First-principles data

At the HSE06 + SOC level, holes in alpha-V2O5 (Pmmn) shows a Seebeck coefficient at 300 K (doping 1e+18 per cm³) of 695 μV/K, a Seebeck coefficient at 300 K (doping 1e+19 per cm³) of 497 μV/K, a Seebeck coefficient at 300 K (doping 1e+20 per cm³) of 300 μV/K and a Seebeck coefficient at 300 K (doping 1e+21 per cm³) of 124 μV/K.
According to r2SCAN + SOC, hole carriers in L-Mg₂NF has a Seebeck coefficient at 600 K (doping 1e+18 per cm³) of 772 μV/K, a Seebeck coefficient at 600 K (doping 1e+19 per cm³) of 574 μV/K, a Seebeck coefficient at 600 K (doping 1e+20 per cm³) of 376 μV/K and a Seebeck coefficient at 600 K (doping 1e+21 per cm³) of 179 μV/K.
According to DFT (r2SCAN), Ca₂AgF₆ (P1̄) (temp. 300 K) has a lattice thermal conductivity (a) of 2.7 W/(m K), a lattice thermal conductivity (b) of 2.8 W/(m K) and a lattice thermal conductivity (c) of 3.4 W/(m K).
At the DFT (r2SCAN) level, B2 FeRh (Pm-3m) shows a vibrational free energy (50 K) of 33 meV/atom, a vibrational free energy (100 K) of 31 meV/atom, a vibrational free energy (200 K) of 15 meV/atom, a vibrational free energy (298 K) of -12 meV/atom, a vibrational free energy (600 K) of -137 meV/atom and a vibrational free energy (1000 K) of -361 meV/atom.
According to DFT (r2SCAN), the Si 2p XPS peak of α-trisilicon tetranitride (reference: silicon, in space group 227) has a binding energy from the valence band top of 100.22 eV, a binding energy shift of 1.43 eV, an initial state part of the shift of -0.16 eV and a screening part of the shift of 1.59 eV.
At the DFT (r2SCAN) level, A15 Mo₃Os (Pm3̄n) shows a resistivity rise at 300 K of 0.35 % per K, a resistivity at 77 K of 12 μΩ cm, a resistivity of 8nm wire along best of three axes at 300 K of 72 μΩ cm, a current weighted mean free path at 300 K of 1.4 nm, a Drude lifetime at 300 K of 2.8 fs and an electronic thermal conductivity by Wiedemann Franz at 300 K of 11 W/(m K).
At the DFT (r2SCAN) level, CrTeS (F4̄3m) (temp. 600 K) shows a cubic forces at classical thermal displacements percent of harmonic of 28, a four phonon percent of heat carrying phonons scattering of 15 and a tunnelling percent of conductivity of 21.
According to DFT (r2SCAN), SrCaMgBi₂ (Cmc2₁) has a refractive indices for light polarised (along a) of 3.269, a refractive indices for light polarised (along b) of 3.251 and a refractive indices for light polarised (along c) of 3.281.
At the r2SCAN+rVV10 level, Ca4Sb2Te (I-42d) shows a mean on site force constant (Ca) of 62 N/m, a mean on site force constant (Sb) of 85 N/m and a mean on site force constant (Te) of 65 N/m.
At the DFT (r2SCAN) level, PrZr₂F₁₁ (Ibam) shows a nearest neighbours (Zr–F) of 2.03 Å and a nearest neighbours (Pr–F) of 2.39 Å.
According to hybrid DFT (HSE06), YAg₃Te₃ (R3̄) has an electronic permittivity of 9.34, a refractive index of 3.06, a birefringence of 0.203, a reflectance below the gap of 0.257 and an electronic polarisability of 33.3 Å³ per formula unit.
According to r2SCAN + SOC, YbAuSb (P63mc) (remark: The undoped crystal's own electrons and holes change the coefficient by 10 μV/K or more up to 10²¹ per cm³ at 300 K, up to 10²¹ at 600 K and up to 10²¹ at 900 K, and the second set's often at heavier doping and lower temperature too. Those values, of which some even have their sign reversed, hang on the overlap, and on giving electrons and holes the same relaxation time. r2SCAN can close a real gap) has a undoped conductivity over relaxation time (300 K) of 34 ×10¹⁸ per Ω m s, a undoped conductivity over relaxation time (600 K) of 55 ×10¹⁸ per Ω m s and a undoped conductivity over relaxation time (900 K) of 86 ×10¹⁸ per Ω m s.
At the r2SCAN and r2SCAN+rVV10 level, BaGa2As2 (P21/c) shows a static dielectric constant of 19.
According to DFT (r2SCAN), NZP-type calcium titanium phosphate has a rms displacement at 298 K (Ca, c) of 0.070 Å, a rms displacement at 298 K (Ca, perpendicular to c) of 0.160 Å, a rms displacement at 298 K (Ti, c) of 0.064 Å, a rms displacement at 298 K (Ti, perpendicular to c) of 0.069 Å, a rms displacement at 298 K (P, c) of 0.072 Å and a rms displacement at 298 K (P, perpendicular to c) of 0.067 Å.
According to r2SCAN + SOC, conduction electrons in Sr₂NbO₃N (Cmcm) (remark: The undoped crystal's own electrons and holes change the coefficient by 10 μV/K or more up to 10¹⁸ per cm³ at 900 K, and the second set's often at heavier doping and lower temperature too. Those values hang on the gap, and on giving electrons and holes the same relaxation time. r2SCAN usually makes a gap too narrow. HSE06 gives these bands a gap of 1.52 eV) has a Seebeck coefficient at 900 K (doping 1e+18 per cm³) of -512 μV/K, a Seebeck coefficient at 900 K (doping 1e+19 per cm³) of -375 μV/K and a Seebeck coefficient at 900 K (doping 1e+20 per cm³) of -179 μV/K.
At the r2SCAN + SOC level, conduction electrons in AgMgGaTe₃ (Cm) (remark: The undoped crystal's own electrons and holes change the coefficient by 10 μV/K or more up to 10¹⁸ per cm³ at 600 K and up to 10¹⁹ at 900 K, and the second set's often at heavier doping and lower temperature too. Those values hang on the gap, and on giving electrons and holes the same relaxation time. r2SCAN usually makes a gap too narrow. HSE06 gives these bands a gap of 0.97 eV) shows a Seebeck coefficient at 300 K (doping 1e+18 per cm³) of -389 μV/K, a Seebeck coefficient at 300 K (doping 1e+19 per cm³) of -213 μV/K, a Seebeck coefficient at 300 K (doping 1e+20 per cm³) of -84 μV/K and a Seebeck coefficient at 300 K (doping 1e+21 per cm³) of -22 μV/K.
According to DFT (r2SCAN), post-perovskite calcium ruthenium trioxide has a magnetic moment of 0.0 μB/atom.
At the r2SCAN+U level, KNiH₉C₂O₁₀ (P1̄) shows a formation energy of -1.3 eV/atom.
According to r2SCAN + SOC, SmRh3C (Pm-3m) (remark: The undoped crystal's own electrons and holes change the coefficient by 10 μV/K or more up to 10²⁰ per cm³ at 300 K, up to 10²¹ at 600 K and up to 10²¹ at 900 K, and the second set's often at heavier doping and lower temperature too. Those values, of which some even have their sign reversed, hang on the overlap, and on giving electrons and holes the same relaxation time. r2SCAN can close a real gap. In the DFT code and without spin-orbit coupling, HSE06 gives these bands no gap) has a undoped conductivity over relaxation time (300 K) of 120 ×10¹⁸ per Ω m s, a undoped conductivity over relaxation time (600 K) of 120 ×10¹⁸ per Ω m s and a undoped conductivity over relaxation time (900 K) of 130 ×10¹⁸ per Ω m s.
According to r2SCAN + SOC, hole carriers in Sc₂AlF₉ (P3̄m1) has a highest power factor over relaxation time (300 K) of 34 ×10¹⁰ W/(m K² s), a highest power factor over relaxation time (600 K) of 44 ×10¹⁰ W/(m K² s) and a highest power factor over relaxation time (900 K) of 48 ×10¹⁰ W/(m K² s).
According to DFT (r2SCAN), FeAu (P4/mmm) has a mean on site force constant (Fe) of 91 N/m and a mean on site force constant (Au) of 133 N/m.
According to r2SCAN + SOC, osmium digermanide (OsGe₂) (C2/m) (remark: The undoped crystal's own electrons and holes change the coefficient by 10 μV/K or more up to 10²⁰ per cm³ at 300 K, up to 10²⁰ at 600 K and up to 10²¹ at 900 K, and the second set's often at heavier doping and lower temperature too. Those values hang on the overlap, and on giving electrons and holes the same relaxation time. HSE06 gives these bands a gap of 0.22 eV) has a undoped conductivity over relaxation time (third, 300 K) of 3.1 ×10¹⁸ per Ω m s, a undoped conductivity over relaxation time (third, 600 K) of 6.5 ×10¹⁸ per Ω m s and a undoped conductivity over relaxation time (third, 900 K) of 11 ×10¹⁸ per Ω m s.
According to r2SCAN+U, monoclinic manganese metagermanate has a rms displacement at 298 K (O, a) of 0.087 Å, a rms displacement at 298 K (O, b) of 0.088 Å and a rms displacement at 298 K (O, c) of 0.083 Å.
According to DFT (r2SCAN), KNaZnO2 (C2/c) has an electron Frohlich coupling of 3.09, an electron polaron binding of 116 meV, an electron polaron mass of 0.71 m_e, a hole Frohlich coupling of 8.90 and a mean longitudinal polar phonon of 36 meV.
According to HSE06 + SOC, conduction electrons in ceria (ceric oxide) (remark: The electrons are so heavy that they may hop rather than move in bands, which the calculation assumes) has a Seebeck coefficient at 300 K (doping 1e+18 per cm³) of -847 μV/K, a Seebeck coefficient at 300 K (doping 1e+19 per cm³) of -649 μV/K, a Seebeck coefficient at 300 K (doping 1e+20 per cm³) of -451 μV/K and a Seebeck coefficient at 300 K (doping 1e+21 per cm³) of -259 μV/K.
At the DFT (r2SCAN) level, β-sodium acid sulfate shows a strongest infrared line of 3186 cm-1, a strongest infrared line's intensity of 1114 km/mol, a total infrared intensity of 4339 km/mol and a highest polar longitudinal frequency of 3235 cm-1.
At the DFT (r2SCAN) level, La₃Bi₅O₁₂ (I4̄3m) shows a strongest infrared line of 368 cm-1, a strongest infrared line's intensity of 5604 km/mol, a total infrared intensity of 18440 km/mol and a highest polar longitudinal frequency of 631 cm-1.
According to DFT (r2SCAN), Cs₂CaH₄ (I4/mmm) (temp. 300 K) has a lattice thermal conductivity of 3.6 W/(m K), an isotopically pure lattice thermal conductivity of 3.7 W/(m K), a lattice thermal conductivity in 100 nm grains of 2.5 W/(m K), a lattice thermal diffusivity of 3.0 mm²/s, an isochoric heat capacity of 1.22 MJ/(m³ K) and a heat capacity weighted anharmonic linewidth percent of frequency of 6.7.
At the r2SCAN + SOC level, conduction electrons in potassium lutetium sulfide (KLuS₂) (R3̄m) shows a Seebeck coefficient at 900 K (doping 1e+18 per cm³) of -680 μV/K, a Seebeck coefficient at 900 K (doping 1e+19 per cm³) of -482 μV/K, a Seebeck coefficient at 900 K (doping 1e+20 per cm³) of -288 μV/K and a Seebeck coefficient at 900 K (doping 1e+21 per cm³) of -118 μV/K.
According to DFT (r2SCAN), Ca₂BN₂Cl (Pnma) (remark: without LO-TO splitting) has a highest zone-center phonon of 1794 cm-1.
At the DFT (r2SCAN) level, distrontium cerium oxide (Sr₂CeO₄) (Pbam) shows an electron Frohlich coupling of 14.1, a hole Frohlich coupling of 4.63, a hole polaron binding of 299 meV and a mean longitudinal polar phonon of 60 meV.
At the DFT (r2SCAN) level, CaCN2 (R-3m) shows a static dielectric constant of 8.